Computed values

Cu2IrAg in Pmmm, no. 47, in the unit cell of Ru2IrAg by vdW-DF3-opt2 → density of states N(E) averaged over approximately E_F ± 0.2 eV 0.889 states/eV per atom, mean Fermi velocity ⟨v_F⟩ 3.507 10⁵ m/s
Sc2HfGaC in P4/mmm, no. 123 by HSE → density of states N(E) averaged over approximately E_F ± 0.2 eV 0.305 states/eV per atom
Fe2Co3Ni in C2/m, no. 12 by rVV10 → density of states N(E) averaged over approximately E_F ± 0.2 eV 0.932 states/eV per atom, spin polarization ratio near the Fermi energy -55.23 %, highest spin magnetic moment among all atomic sites 2.532 μB
NbSTe in P3m1, no. 156 by r²SCAN+rVV10 → density of states N(E) averaged over approximately E_F ± 0.2 eV 0.773 states/eV per atom
face-centered cubic gold by HSE → density of states N(E) averaged over approximately E_F ± 0.2 eV 0.231 states/eV per atom, mean Fermi velocity ⟨v_F⟩ 16.60 10⁵ m/s
Mo4C3 in R3m, no. 160 by GGA-PBEsol → density of states N(E) averaged over approximately E_F ± 0.2 eV 0.537 states/eV per atom, VRH shear modulus G 131.2 GPa, Hill-averaged Young's modulus 346.6 GPa, second-order elastic constant C11 516.0 GPa, second-order elastic constant C12 193.2 GPa, second-order elastic constant C13 241.9 GPa
Ru2IrNi2Al5 in P4mm, no. 99, [100] axis strained uniaxially by -1.5% by GGA-PBEsol → density of states N(E) averaged over approximately E_F ± 0.2 eV 0.432 states/eV per atom, ΔE vs. the undeformed cell 1.956 meV per atom, applied uniaxial stress (σ > 0 for tension) -3.388 GPa
Lu2PdAl6 in P-3m1, no. 164 by OFR2 → density of states N(E) averaged over approximately E_F ± 0.2 eV 0.443 states/eV per atom
SrAgCu2 in R-3m, no. 166 by WC → density of states N(E) averaged over approximately E_F ± 0.2 eV 0.399 states/eV per atom, mean Fermi velocity ⟨v_F⟩ 7.100 10⁵ m/s
ordered PbGe0.25Sn0.75 in Cmm2, no. 35 by GGA-PBEsol → density of states N(E) averaged over approximately E_F ± 0.2 eV 0.200 states/eV per atom
TiZrGe in Ima2, no. 46, in the unit cell of TiNbGe by rev-vdW-DF2 → density of states N(E) averaged over approximately E_F ± 0.2 eV 0.543 states/eV per atom
Ti3WPd2 in Cmmm, no. 65 by WC → density of states N(E) averaged over approximately E_F ± 0.2 eV 0.963 states/eV per atom
SrLaRu2Ge2 in P4mm by GGA-PBEsol → density of states N(E) averaged over approximately E_F ± 0.2 eV 0.738 states/eV per atom, VRH shear modulus G 36.48 GPa, Hill-averaged Young's modulus 91.18 GPa, second-order elastic constant C11 159.8 GPa, second-order elastic constant C12 59.16 GPa, second-order elastic constant C13 33.86 GPa
YZn2Al2 in I4/mmm, no. 139 by r²SCAN-L → density of states N(E) averaged over approximately E_F ± 0.2 eV 0.271 states/eV per atom
Au2CdZn in P4/mmm by PBEsol+SOC → density of states N(E) averaged over approximately E_F ± 0.2 eV 0.250 states/eV per atom
Ba2IrZnN in P4/mmm, no. 123 by MS0 → density of states N(E) averaged over approximately E_F ± 0.2 eV 0.430 states/eV per atom
Zr3Ge in Pm-3m, no. 221, in the unit cell of Ti3Ge by r²SCAN+rVV10 → density of states N(E) averaged over approximately E_F ± 0.2 eV 0.891 states/eV per atom, mean Fermi velocity ⟨v_F⟩ 4.677 10⁵ m/s
VBiTe in Pmn21, no. 31 by r²SCAN+rVV10 (remark: not the ground state) → density of states N(E) averaged over approximately E_F ± 0.2 eV 0.661 states/eV per atom, spin polarization ratio near the Fermi energy 62.68 %, highest spin magnetic moment among all atomic sites 2.311 μB
PbPtS3Te in P3m1, no. 156 by PBEsol+SOC → density of states N(E) averaged over approximately E_F ± 0.2 eV 0.361 states/eV per atom
TiPtSSe3 in Pm, -0.75% biaxial strain in the (100) plane by rVV10 → density of states N(E) averaged over approximately E_F ± 0.2 eV 0.089 states/eV per atom, ΔE vs. the undeformed cell 0.992 meV per atom, direction-averaged in-plane stress σ_ip (positive for tension) -1.016 GPa
CrAl3 in I4/mmm by GGA-PBEsol (remark: not the ground state) → density of states N(E) averaged over approximately E_F ± 0.2 eV 0.526 states/eV per atom, mean Fermi velocity ⟨v_F⟩ 2.085 10⁵ m/s, spin polarization ratio near the Fermi energy 63.91 %, highest spin magnetic moment among all atomic sites 1.116 μB
dititanium nitride in P-3m1, no. 164, [11-20], [1-100] shear strain component = +2.4% by r²SCAN → density of states N(E) averaged over approximately E_F ± 0.2 eV 0.943 states/eV per atom, mean Fermi velocity ⟨v_F⟩ 2.342 10⁵ m/s, ΔE vs. the undeformed cell 3.474 meV per atom, τ 3.821 GPa
AuAg2Zn in I-4m2, no. 119, in the unit cell of AuCu2Zn by GGA-PBEsol → density of states N(E) averaged over approximately E_F ± 0.2 eV 0.257 states/eV per atom, mean Fermi velocity ⟨v_F⟩ 12.45 10⁵ m/s, Drude ħω_p (rms average over x, y and z) 9.180 eV, intraband plasma frequency ω_p (E ∥ ab) 8.797 eV, ω_p ∥ c 9.901 eV, ρ_0λ averaged over transport directions 7.695 10⁻¹⁶ Ω m²
Mo3Cu in Cmmm, no. 65 by r²SCAN → density of states N(E) averaged over approximately E_F ± 0.2 eV 0.575 states/eV per atom, mean Fermi velocity ⟨v_F⟩ 6.226 10⁵ m/s, VRH shear modulus G 89.83 GPa, Hill-averaged Young's modulus 238.9 GPa, Poisson's ratio (Hill) 0.330, aggregate compressional wave velocity V_P 5.990 km/s